We ran PBEsol on HSE06 geometries on V(Zr) in monoclinic ZrO2 (charge -3, spin 1/2, about C1 symmetry, nucleus: Zr with 7 O at 2.04 to 2.29 Å, 2.06 Å from the atom with the most spin) (remark: this charge is never the stable one; the sign means little, as η is near 1) and found that its quadrupolar coupling constant of ⁹¹Zr is 25.1 MHz.